ScSnH (No. 187) by DFT (r2SCAN) → mean net atomic charge of Sc from Bader analysis 1.56 e, mean net atomic charge of Sn from Bader analysis -0.83 e, mean net atomic charge of H from Bader analysis -0.73 e